Simulation summary

MgAs2Se4 (C2/m)
functional: DFT (r2SCAN)
elastic constant (C44): 30.3 GPa
elastic constant (C55): 22.6 GPa
elastic constant (C66): 16.3 GPa
elastic constant (C15): 6.0 GPa
elastic constant (C25): 3.1 GPa
elastic constant (C35): -2.4 GPa

Sr2MgPt2 (Immm)
functional: DFT (r2SCAN)
elastic constant (C11): 111 GPa
elastic constant (C12): 54.3 GPa
elastic constant (C13): 44.1 GPa
elastic constant (C22): 110 GPa
elastic constant (C23): 34.1 GPa
elastic constant (C33): 94.2 GPa

C16H8Br4I3S12 (P-1)
functional: r²SCAN+rVV10
electrons per atom (filled shells, C 2p): 3.0
electrons per atom (filled shells, H 1s): 0.6
band centre from the Fermi level (filled shells, H 1s): -6.44 eV
electrons per atom (filled shells, S 3p): 3.9
band centre from the Fermi level (filled shells, S 3p): -5.15 eV
electrons per atom (filled shells, I 5p): 5.2

ZnAg3Sr (P63/mmc)
functional: DFT (r2SCAN)
permittivity at 633 nm (ε1): -16
permittivity at 633 nm (ε2): 11

La2MgPd4Si3 (P-4m2)
functional: DFT (r2SCAN)
resistivity times mean free path along worst axis: 39.8 ×10⁻¹⁶ Ω m²

NaGaSiS4 (Cmcm)
functional: DFT (r2SCAN)
nearest neighbours (Si–S): 2.13 Å
nearest neighbours (Ga–S): 2.29 Å
nearest neighbours (Na–S): 2.85 Å

Sn2In3RuSc3 (P-62m)
functional: DFT (r2SCAN)
resistivity times mean free path along worst axis: 50.1 ×10⁻¹⁶ Ω m²

La2RhPdZn (P21/m)
functional: DFT (r2SCAN)
field gradient Vzz (Rh): -16.8 ×10²¹ V/m²
field gradient's asymmetry (Rh): 0.48
field gradient Vzz (Pd): -8.97 ×10²¹ V/m²
field gradient's asymmetry (Pd): 0.87
quadrupole coupling size (Pd): 143 MHz
highest NQR line (Pd): 38.7 MHz

C14H16F3NO2 (P-1)
functional: r²SCAN+rVV10
distance to the next valence band: 0.01 eV

Au2ScBaSb2 (P-3m1), 121Sb Mössbauer effect
functional: r²SCAN+rVV10
isomer shift against InSb (Sb): 1.07 mm/s
quadrupole coupling (Sb): 3.96 mm/s
field gradient Vzz (Sb): -9.04 ×10²¹ V/m²
field gradient's asymmetry (Sb): 0.00

Sn4PtIr3Ba2 (P-4m2)
functional: DFT (r2SCAN)
calculated band gap with spin-orbit coupling: 0.00 eV

CsAs (P-62m)
functional: r²SCAN+rVV10 shifted to the HSE06 gap
calculated onset above band gap: 0.12 eV
onset of direct absorption at 10 per μm: 3.18 eV
direct absorption at 589 nm: 3.0 per μm
efficiency of an ideal solar cell 0.5 μm thick by direct absorption: 27.5 %